We ran harmonic transition-state theory on optB88-vdW//rev-vdW-DF2 on the elementary step Ru(acac)2(CO)₂* → Ru(acac)2(CO)* + CO* on Ru(101̄5) with 8.9 H nm⁻² preadsorbed (1.69 nm² cell, acac: acetylacetonate) (remark: the same calculation in rev-vdW-DF2 missed its lab check on clean surfaces' barriers; may be too fast, as any rise to the separated fragments isn't counted) and found that its log10 of the forward rate constant in s⁻¹ at 200 °C is 12.3, its log10 of the forward rate constant in s⁻¹ at 300 °C is 12.4 and its log10 of the forward rate constant in s⁻¹ at 400 °C is 12.5.
We ran harmonic transition-state theory on RPBE//rev-vdW-DF2 on cyclo[C(CH₂CH₃)CH₂CH₂CH₂CH]_ads → cyclo[C(CH₂CH₃)CH₂CH₂CHCH]_ads + H_ads at the Al/Ru-terminated RuAl(110) surface (remark: the reactant is unbound in this method, so this means little) and found that its log10 of the forward rate constant in s⁻¹ at 200 °C is 9.7, its log10 of the forward rate constant in s⁻¹ at 300 °C is 10.3 and its log10 of the forward rate constant in s⁻¹ at 400 °C is 10.7.
We ran harmonic transition-state theory on optB88-vdW//rev-vdW-DF2 on the reaction MoO2(acac)2* → MoO2(acac)* + acac* on Mo(111) (acac: acetylacetonate) (remark: the same calculation in rev-vdW-DF2 missed its lab check on barriers; no saddle, as the path falls straight to the products) and found that its log10 of the forward rate constant in s⁻¹ at 200 °C is 10.4, its log10 of the forward rate constant in s⁻¹ at 300 °C is 10.9 and its log10 of the forward rate constant in s⁻¹ at 400 °C is 11.2.
We ran harmonic transition-state theory on r2SCAN+rVV10//rev-vdW-DF2 on acac ligand detachment from Ir(acac)3* to give Ir(acac)2* + acac* on Ir(211) with H preadsorbed at 5.5 × 10¹⁴ atoms/cm² (1.82 nm² cell, acac: acetylacetonate) (remark: the same calculation in rev-vdW-DF2 missed its lab check on clean surfaces' barriers; DFT didn't follow the whole path; may be too fast, as any rise to the separated fragments isn't counted) and found that its log10 of the forward rate constant in s⁻¹ at 200 °C is 1.6, its log10 of the forward rate constant in s⁻¹ at 300 °C is 3.9 and its log10 of the forward rate constant in s⁻¹ at 400 °C is 5.5.
When Al(CH₃)ClI* → Al(CH₃)Cl* + I*, Al/Cu-terminated θ-CuAl₂(101) is calculated with harmonic transition-state theory on RPBE//rev-vdW-DF2, the log10 of the forward rate constant in s⁻¹ at 200 °C is 11.4, the log10 of the forward rate constant in s⁻¹ at 300 °C is 11.6, the log10 of the forward rate constant in s⁻¹ at 400 °C is 11.8, the log10(k_rev/s⁻¹) at 300 °C, per site at unit coverages is 10.1 and the log10 of the reaction probability per gas-surface collision at 300 °C is -0.4.
We ran harmonic transition-state theory on RPBE//rev-vdW-DF2 on CH₃CH(CH₂)NCHCNC(CH₃)CH₃* dissociation to CH₃CH(CH)NCHCNC(CH₃)CH₃* + H* on the CoSi₂(110) surface exposing both Co and Si and found that its log10 of the forward rate constant in s⁻¹ at 200 °C is 9.0, its log10 of the forward rate constant in s⁻¹ at 300 °C is 9.7, its log10 of the forward rate constant in s⁻¹ at 400 °C is 10.3 and its log10(k_rev/s⁻¹) at 300 °C, per site at unit coverages is 10.3.
We ran harmonic transition-state theory on RPBE//rev-vdW-DF2 on SiHCl₃(ads) → SiHCl₂(ads) + Cl(ads) on Si-terminated Mo₃Si(110), CO-precovered at 3.0 nm⁻² (in-plane cell area 1.35 nm²) (remark: DFT didn't follow the whole path; the reactant is unbound in this method, so this means little) and found that its log10 of the forward rate constant in s⁻¹ at 200 °C is 9.3, its log10 of the forward rate constant in s⁻¹ at 300 °C is 9.7 and its log10 of the forward rate constant in s⁻¹ at 400 °C is 10.1.
We ran harmonic transition-state theory on optB88-vdW//rev-vdW-DF2 on the reaction CHCCHO* + O* → CHCCO* + OH* on Rh(100) (remark: the same calculation in rev-vdW-DF2 missed its lab check on barriers) and found that its common logarithm of the rate constant of the forward reaction in s⁻¹ per site, at 200 °C and unit coverages is 2.3, its common logarithm of the rate constant of the forward reaction in s⁻¹ per site, at 300 °C and unit coverages is 4.3, its common logarithm of the rate constant of the forward reaction in s⁻¹ per site, at 400 °C and unit coverages is 5.7 and its log10(k_rev/s⁻¹) at 300 °C, per site at unit coverages is 3.0.
We ran harmonic transition-state theory on rev-vdW-DF2 on CH₃CH(CH₂)NCHCHNCH(CH₃)CH₃* → CH₃CH(CH₃)NCHCHNC(CH₂)CH₃* + H* on the Al-terminated NiAl(100) surface (remark: this method missed its lab check on barriers) and found that its log10 of the forward rate constant in s⁻¹ at 200 °C is 6.6, its log10 of the forward rate constant in s⁻¹ at 300 °C is 7.7, its log10 of the forward rate constant in s⁻¹ at 400 °C is 8.5 and its log10(k_rev/s⁻¹) at 300 °C, per site at unit coverages is 6.5.
When Cp abstraction from adsorbed AlCpCl2, giving adsorbed AlCl₂ and adsorbed Cp, on Al/Rh-terminated RhAl(110) is calculated with harmonic transition-state theory on RPBE//rev-vdW-DF2 (remark: an adsorbate's ring lies on the surface, and has nearly left its metal), the log10 of the forward rate constant in s⁻¹ at 200 °C is 11.4, the log10 of the forward rate constant in s⁻¹ at 300 °C is 11.7 and the log10 of the forward rate constant in s⁻¹ at 400 °C is 12.0.
We ran harmonic transition-state theory on r2SCAN+rVV10//rev-vdW-DF2 on the reaction Ti(N(CH3)2)2Cl2* → Ti(N(CH3)2)Cl2* + N(CH3)2* on Al-terminated Al3Ti(110) precovered with 17.1 H per nm² (in-plane cell area 1.4 nm²) (remark: the same calculation in rev-vdW-DF2 missed its lab check on clean surfaces' barriers; the layer rearranges into a higher form than its reference, and a lower one may exist; the search may have missed a lower arrangement of the layer; may be too fast, as any rise to the separated fragments isn't counted) and found that its log10 of the forward rate constant in s⁻¹ at 200 °C is 6.4, its log10 of the forward rate constant in s⁻¹ at 300 °C is 7.6, its log10 of the forward rate constant in s⁻¹ at 400 °C is 8.5 and its log10 γ (reaction probability per gas-phase collision with the surface, no blocking by the layer, 300 °C) is -0.1.
We ran harmonic transition-state theory on optB88-vdW//rev-vdW-DF2 on the elementary step cod* → cyclo[CH₂CH₂CHCHCH₂CHCHCH]* + H* on the Pt(111) surface (cod: 1,5-cyclooctadiene) (remark: the same calculation in rev-vdW-DF2 missed its lab check on barriers) and found that its log10 of the forward rate constant in s⁻¹ at 200 °C is 7.5, its log10 of the forward rate constant in s⁻¹ at 300 °C is 8.5, its log10 of the forward rate constant in s⁻¹ at 400 °C is 9.2, its log10(k_rev/s⁻¹) at 300 °C, per site at unit coverages is 5.5 and its log10 of the reaction probability per gas-surface collision at 300 °C is 0.0.
When the elementary step SiCl₂I* → SiClI* + Cl* over the silicon-terminated (021) facet of C49-phase TiSi₂ (axis convention a < c < b) is calculated with harmonic transition-state theory on RPBE//rev-vdW-DF2 (remark: the surface itself rearranges; a bond is so stretched that an adsorbate may be little more than its pieces; further bonds break past the saddle), the log10 of the forward rate constant in s⁻¹ at 200 °C is 11.8, the log10 of the forward rate constant in s⁻¹ at 300 °C is 12.0 and the log10 of the forward rate constant in s⁻¹ at 400 °C is 12.1.
We ran harmonic transition-state theory on rev-vdW-DF2 on the reaction Al(CH3CH(CH2)CH3)2(dmap)* → Al(CH3CH(CH2)CH3)(dmap)* + CH3CH(CH2)CH3* on Al-terminated Ni2Al3(10-11) (dmap: 1-dimethylamino-2-propoxide) (remark: this method missed its lab check on barriers) and found that its log10 of the forward rate constant in s⁻¹ at 200 °C is 7.9, its log10 of the forward rate constant in s⁻¹ at 300 °C is 8.7, its log10 of the forward rate constant in s⁻¹ at 400 °C is 9.3, its log10(k_rev/s⁻¹) at 300 °C, per site at unit coverages is 1.0 and its log10 of the reaction probability per gas-surface collision at 300 °C is 0.0.
When the reaction Ni(Me-amd)2* → Ni(CH3NC(CH3)NCH2)(Me-amd)* + H* on Ni/Si-terminated NiSi(111) precovered with 7.8 Ni per nm² (1.54 nm² cell, Me-amd: N,N'-dimethylacetamidinate) is calculated with harmonic transition-state theory on r2SCAN+rVV10//rev-vdW-DF2 (remark: the same calculation in rev-vdW-DF2 missed its lab check on clean surfaces' barriers; the surface itself rearranges; may be too fast, as any rise to the separated fragments isn't counted), the log10 of the forward rate constant in s⁻¹ at 200 °C is 6.3, the log10 of the forward rate constant in s⁻¹ at 300 °C is 7.1, the log10 of the forward rate constant in s⁻¹ at 400 °C is 7.7 and the log10 of the reaction probability per gas-surface collision at 300 °C is 0.0.
When the reaction SiHCl3* → SiCl3* + H* on Co/Si-terminated CoSi(100) precovered with 2.6 acac per nm² (1.56 nm² cell, acac: acetylacetonate) is calculated with harmonic transition-state theory on r2SCAN+rVV10//rev-vdW-DF2 (remark: the same calculation in rev-vdW-DF2 missed its lab check on clean surfaces' barriers; a lower path may have been missed; DFT didn't follow the whole path; the slab's lower magnetic state isn't used; may be too fast, as any rise to the separated fragments isn't counted), the log10 of the forward rate constant in s⁻¹ at 200 °C is 0.9, the log10 of the forward rate constant in s⁻¹ at 300 °C is 2.7, the log10 of the forward rate constant in s⁻¹ at 400 °C is 4.0 and the log10 γ (reaction probability per gas-phase collision with the surface, no blocking by the layer, 300 °C) is -8.9.